free-standing (100) nanosheet of β-Ga₂O₃ (C2/m) containing 6 layers of cations, hkl referred to a 12.2×3.0×5.8 Å cell, p(2×1) surface cell, clean surfaces, 2 Mg substituting Ga and 1 O vacancy per 35 Å², dopants in cation layer 2 / LDA on r²SCAN+rVV10 geometries (remark: not checked against measurements) / solution energy (taking up rock-salt MgO and giving off β-Ga2O3) 0.888 eV per Mg / vacuum-level step change ΔΔE_vac (doped minus undoped, dopant side minus opposite side) -0.42 eV